compound & space group & system & theory & result \\
\hline
Ge2 Sb1 Sc1 Te5 & No. 156 & - & LDA & volume 27.7 Å³/atom \\
HfSnO4 & Cmmm & on the lattice of HfGeO4 & PET-OMAD-S (machine-learned potential) & lowest optical phonon at the zone centre (negative if imaginary) -162.1 cm⁻¹ \\
TiMn2 Laves phase & - & +3% uniaxial strain along [1-100] & PBEsol & mean transverse strain -1.113 % \\
Co1 Ga1 In3 La1 & No. 63 & - & PBE & theoretical gap between filled and empty bands at the mesh's k-points, which can be wider than the band gap (0 if under 0.1 eV) 0.00 eV \\